With GGA-PBE, we obtain for an In(Sn) center in chalcopyrite SnMgAs₂ (1/8 substitution) a substitutional energy of 0.5 eV.